First-principles data

rev-vdW-DF2 predicts that atomic O coadsorbed with 11.9 preadsorbed F atoms per nm² on Rh(111) (slab area 1.01 × 10⁻¹⁴ cm² per cell) has a shortest bond from adsorbate O to surface Rh of 1.95 Å.